Calculated properties

amorphous In-Ga-Zn oxide (In:Ga:Zn = 3:2:1), O atom (bonded to 1 In and 2 Ga at 1.85 to 2.16 Å), defect-free, quenched sample 2 by DFT (r2SCAN) (remark: such values missed their lab check; a learned potential made the glass) => quadrupole coupling C_Q of ¹⁷O -4.66 MHz, field-gradient asymmetry η 0.52
a-InGaZnO (In:Ga:Zn = 4:2:3), O atom (bonded to 2 In and 1 Zn; to 2 In and 2 Zn without the defect; 3.93 Å from the defect) at interstitial H (charge -1; as a hydroxyl; nearest metals Zn at 2.3 Å, Zn at 2.3 Å, Zn at 2.5 Å, In at 2.7 Å and In at 3.1 Å) by LAK on r²SCAN geometries (remark: such values missed their lab check; a learned potential made the glass; it may ionize in a larger cell; metals trap two of the electrons, and in HSE06 such forms are almost never as stable as charge +1) => quadrupole coupling C_Q of ¹⁷O 4.57 MHz
amorphous InGaZnO4 (cooled at 3 K/ps), O atom (bonded to 1 In, 1 Ga and 1 Zn; 2.79 Å from the defect) at an O vacancy holding one H (charge +1; as H on metal; the missing O was bonded to 1 In, 1 Ga and 2 Zn; nearest metals Zn at 1.7 Å, Zn at 1.8 Å, Ga at 2.1 Å, In at 3.0 Å and Zn at 3.2 Å) by HSE06 on r²SCAN geometries (remark: such values missed their lab check; a learned potential made the glass; includes a lasting rearrangement of the glass; the sign means little, as η is near 1) => quadrupole coupling C_Q of ¹⁷O 5.64 MHz
a-InGaZnO (In:Ga:Zn = 1:2:1), O atom (bonded to 3 Ga; 3.89 Å from the defect) at interstitial H (charge +1; as a hydroxyl; nearest metals Zn at 2.4 Å, Zn at 2.5 Å, Zn at 2.7 Å, Ga at 3.1 Å and Ga at 3.1 Å) by DFT (r2SCAN) (remark: such values missed their lab check; a learned potential made the glass) => quadrupole coupling C_Q of ¹⁷O 5.91 MHz, field-gradient asymmetry η 0.16
a-InGaZnO (In:Ga:Zn = 1:4:1), O atom (bonded to 2 In and 2 Ga at 1.90 to 2.39 Å), defect-free, melt-quenched sample 1 by DFT (r2SCAN) (remark: such values missed their lab check; a learned potential made the glass; the sign means little, as η is near 1) => quadrupole coupling C_Q of ¹⁷O 2.39 MHz, field-gradient asymmetry η 0.94
amorphous In-Ga mixed oxide with a molar In-to-Ga ratio of 1:2, O atom (bonded to 3 Ga at 1.83 to 2.01 Å), defect-free, melt-quenched sample 2 by HSE06 on r²SCAN geometries (remark: such values missed their lab check; a learned potential made the glass) => quadrupole coupling C_Q of ¹⁷O 5.20 MHz
amorphous In-Ga-Zn oxide (In:Ga:Zn = 10:1:1), O atom (bonded to 4 In; 2.94 Å from the defect) at an O vacancy holding one H (charge -1; as H on metal; the missing O was bonded to 4 In; nearest metals In at 1.7 Å, In at 1.9 Å, In at 2.2 Å, In at 3.1 Å and In at 3.7 Å) by LAK on r²SCAN geometries (remark: such values missed their lab check; a learned potential made the glass; it may ionize in a larger cell; metals trap two of the electrons, and in HSE06 such forms are almost never as stable as charge +1) => quadrupole coupling C_Q of ¹⁷O -2.64 MHz
a-InGaZnO (In:Ga:Zn = 1:1:2), O atom (bonded to 2 Ga and 1 Zn; 2.60 Å from the defect) at an O vacancy holding one H (charge +1; as H on metal; the missing O was bonded to 2 Ga and 1 Zn; nearest metals Ga at 1.8 Å, Ga at 2.1 Å, Ga at 3.2 Å, Zn at 3.4 Å and Zn at 3.4 Å) by HSE06 on r²SCAN geometries (remark: such values missed their lab check; a learned potential made the glass; includes a lasting rearrangement of the glass) => quadrupole coupling C_Q of ¹⁷O 5.36 MHz
amorphous In-Ga mixed oxide with a molar In-to-Ga ratio of 2:1, O atom (bonded to 4 In; 3.21 Å from the defect) at an O vacancy (charge 0; the missing O was bonded to 4 In; nearest metals In at 1.9 Å, In at 2.1 Å, In at 2.2 Å, In at 2.6 Å and In at 3.6 Å) by DFT (r2SCAN) (remark: such values missed their lab check; a learned potential made the glass; it may ionize in a larger cell; the sign means little, as η is near 1) => quadrupole coupling C_Q of ¹⁷O 1.78 MHz, field-gradient asymmetry η 0.99
a-InGaZnO (In:Ga:Zn = 1:1:4), O atom (bonded to 1 Ga and 3 Zn; 3.88 Å from the defect) at interstitial H (charge +1; as a hydroxyl; nearest metals Zn at 2.3 Å, Ga at 2.5 Å, Zn at 2.5 Å, In at 2.6 Å and Zn at 2.9 Å) by HSE06 on r²SCAN geometries (remark: such values missed their lab check; a learned potential made the glass; includes a lasting rearrangement of the glass) => quadrupole coupling C_Q of ¹⁷O -3.19 MHz
a-InGaZnO (In:Ga:Zn = 3:1:1), O atom (bonded to 4 In at 2.15 to 2.31 Å), defect-free, melt-quenched sample 2 by HSE06 on r²SCAN geometries (remark: such values missed their lab check; a learned potential made the glass; the sign means little, as η is near 1) => quadrupole coupling C_Q of ¹⁷O 2.18 MHz
amorphous In-Zn oxide (In:Zn = 1:1), O atom (bonded to 3 In and 1 Zn; 3.34 Å from the defect) at an O vacancy (charge 0; the missing O was bonded to 1 In and 3 Zn; nearest metals In at 1.5 Å, Zn at 1.7 Å, Zn at 2.4 Å, Zn at 2.4 Å and In at 3.4 Å) by HSE06 on r²SCAN geometries (remark: such values missed their lab check; a learned potential made the glass) => quadrupole coupling C_Q of ¹⁷O 2.20 MHz
a-InGaZnO (In:Ga:Zn = 3:1:2), O atom (bonded to 3 In; to 3 In and 1 Zn without the defect; 3.44 Å from the defect) at interstitial H (charge -1; as a hydroxyl; nearest metals Zn at 2.4 Å, Zn at 2.4 Å, Zn at 2.5 Å, In at 2.8 Å and In at 2.9 Å) by LAK on r²SCAN geometries (remark: such values missed their lab check; a learned potential made the glass; metals trap two of the electrons, and in HSE06 such forms are almost never as stable as charge +1; the sign means little, as η is near 1) => quadrupole coupling C_Q of ¹⁷O 3.80 MHz
a-InGaZnO (In:Ga:Zn = 2:1:3), O atom (bonded to 1 In and 3 Zn; 3.51 Å from the defect) at an O vacancy (charge +2; the missing O was bonded to 2 In, 1 Ga and 1 Zn; nearest metals In at 2.2 Å, Ga at 2.3 Å, In at 2.3 Å, Zn at 2.9 Å and Zn at 3.4 Å) by DFT (r2SCAN) (remark: such values missed their lab check; a learned potential made the glass; includes a lasting rearrangement of the glass) => quadrupole coupling C_Q of ¹⁷O -1.79 MHz, field-gradient asymmetry η 0.35
a-InGaZnO (In:Ga:Zn = 2:1:1), O atom (bonded to 2 In and 1 Zn; 2.87 Å from the defect) at interstitial H (charge +1; as a hydroxyl; nearest metals Zn at 2.5 Å, Ga at 2.5 Å, In at 2.6 Å, Ga at 2.7 Å and In at 2.8 Å) by LAK on r²SCAN geometries (remark: such values missed their lab check; a learned potential made the glass) => quadrupole coupling C_Q of ¹⁷O 4.84 MHz
a-InGaZnO (In:Ga:Zn = 1:3:2), O atom (bonded to 1 In, 1 Ga and 1 Zn; 3.00 Å from the defect) at an O vacancy (charge +2; the missing O was bonded to 1 In, 1 Ga and 1 Zn; nearest metals In at 2.4 Å, Zn at 2.4 Å, Ga at 3.2 Å, Ga at 3.3 Å and In at 3.4 Å) by DFT (r2SCAN) (remark: such values missed their lab check; a learned potential made the glass; includes a lasting rearrangement of the glass) => quadrupole coupling C_Q of ¹⁷O 6.23 MHz, field-gradient asymmetry η 0.34
amorphous In-Ga-Zn oxide (In:Ga:Zn = 5:1:3), O atom (of a hydroxyl; neighbours In at 2.19 Å (which has 6 O), In at 2.21 Å (6 O), In at 2.44 Å (6 O); H at 0.966 Å; 0.97 Å from the defect) at interstitial H (charge +1; as a hydroxyl; nearest metals Zn at 2.3 Å, In at 2.6 Å, In at 2.7 Å, In at 2.7 Å and Zn at 3.0 Å) by HSE06 on r²SCAN geometries (remark: such values missed their lab check; a learned potential made the glass) => quadrupole coupling C_Q of ¹⁷O -7.05 MHz, field-gradient asymmetry η 0.58
amorphous In-Zn mixed oxide with a molar In-to-Zn ratio of 1:5, O atom (bonded to 1 In and 3 Zn; 3.64 Å from the defect) at an O vacancy holding one H (charge +1; as H on metal; the missing O was bonded to 3 In; nearest metals In at 2.1 Å, In at 2.2 Å, In at 2.9 Å, In at 3.5 Å and Zn at 3.6 Å) by DFT (r2SCAN) (remark: such values missed their lab check; a learned potential made the glass) => quadrupole coupling C_Q of ¹⁷O 2.84 MHz, field-gradient asymmetry η 0.64
amorphous In-Ga mixed oxide with a molar In-to-Ga ratio of 3:1, O atom (of a hydroxyl; neighbours In at 2.15 Å (which has 5 O), In at 2.19 Å (5 O); H at 0.982 Å; 0.98 Å from the defect) at interstitial H (charge -1; as a hydroxyl; nearest metals In at 2.7 Å, In at 2.7 Å, In at 2.7 Å, Ga at 2.8 Å and In at 3.2 Å) by HSE06 on r²SCAN geometries (remark: such values missed their lab check; a learned potential made the glass; metals trap two of the electrons, and in HSE06 such forms are almost never as stable as charge +1; includes a lasting rearrangement of the glass) => quadrupole coupling C_Q of ¹⁷O -5.78 MHz, field-gradient asymmetry η 0.29
a-InGaZnO (In:Ga:Zn = 1:3:6), O atom (bonded to 4 Zn; 3.52 Å from the defect) at interstitial H (charge -1; as a hydroxyl; nearest metals Zn at 2.4 Å, Zn at 2.5 Å, Zn at 2.6 Å, Ga at 2.6 Å and Zn at 3.0 Å) by HSE06 on r²SCAN geometries (remark: such values missed their lab check; a learned potential made the glass; metals trap two of the electrons, and in HSE06 such forms are almost never as stable as charge +1; includes a lasting rearrangement of the glass) => quadrupole coupling C_Q of ¹⁷O -2.20 MHz
amorphous In2O3, O atom (bonded to 4 In; 2.95 Å from the defect) (the higher in coupling of 2 such) at interstitial H (charge -1; as H on metal; nearest metals In at 1.8 Å, In at 1.9 Å, In at 2.8 Å, In at 2.9 Å and In at 3.5 Å) by LAK on r²SCAN geometries (remark: such values missed their lab check; a learned potential made the glass; usually not the lowest form at this charge) => quadrupole coupling C_Q of ¹⁷O -1.62 MHz
amorphous Ga-Zn oxide (Ga:Zn = 2:1), O atom (neighbours Ga at 1.86 Å (which has 4 O), Ga at 1.91 Å (5 O), Ga at 1.98 Å (4 O); 2.23 Å from the defect) at an O vacancy holding one H (charge +1; as H on metal; the missing O was bonded to 3 Ga; nearest metals Ga at 1.8 Å, Ga at 2.0 Å, Ga at 2.3 Å, Zn at 3.2 Å and Ga at 3.3 Å) by DFT (r2SCAN) (remark: such values missed their lab check; a learned potential made the glass) => quadrupole coupling C_Q of ¹⁷O 5.79 MHz, field-gradient asymmetry η 0.52
amorphous In-Zn mixed oxide with a molar In-to-Zn ratio of 2:1, O atom (bonded to 2 In and 1 Zn; 3.14 Å from the defect) at an O vacancy (charge +2; the missing O was bonded to 3 In; nearest metals In at 2.1 Å, In at 2.6 Å, In at 3.4 Å, In at 3.5 Å and In at 3.5 Å) by LAK on r²SCAN geometries (remark: such values missed their lab check; a learned potential made the glass) => quadrupole coupling C_Q of ¹⁷O 4.15 MHz
amorphous In-Ga mixed oxide with a molar In-to-Ga ratio of 1:1, O atom (bonded to 3 In and 1 Ga; 3.98 Å from the defect) at interstitial H (charge -1; as H on metal; nearest metals In at 1.7 Å, In at 2.0 Å, Ga at 3.2 Å, Ga at 3.5 Å and In at 3.5 Å) by HSE06 on r²SCAN geometries (remark: such values missed their lab check; a learned potential made the glass; usually not the lowest form at this charge; includes a lasting rearrangement of the glass) => quadrupole coupling C_Q of ¹⁷O -1.87 MHz